HgZn6Se7 (space group R3m) was studied in r²SCAN+rVV10 (remark: doubtful: it includes the strain energy of another functional's geometry), where its heat of formation equals -0.72 eV per atom. AuZnPd2Pt4Mg8 (space group P2/m, #10) was studied in HSE06, where its heat of formation equals -0.79 eV per atom. Within PBEsol, SnFe3 (space group Pm-3m) is found to have a heat of formation of 0.07 eV per atom. H5AsCl2 (space group Imm2, #44) was studied in HSE06+D3(BJ), where its heat of formation equals -0.23 eV per atom. In experiments on GaAgS2 (I-42d), the formation enthalpy is -302.8 kJ/mol (298 K, EMF). Within HSE06, GaAgS2 (space group P3m1, #156) is found to have a heat of formation of -0.48 eV per atom. Within vdW-DF3-opt2, SnHgSeTe (space group Amm2, #38) (remark: doubtful: it includes the strain energy of another functional's geometry) is found to have a heat of formation of -0.13 eV per atom. Within optB86b-vdW, PtNiHf5Ti (space group Pmm2, #25) (remark: doubtful: it includes the strain energy of another functional's geometry) is found to have a heat of formation of -0.31 eV per atom. Within rev-vdW-DF2, Sn4SeS3Te4 (space group Cm, #8) is found to have a heat of formation of -0.25 eV per atom.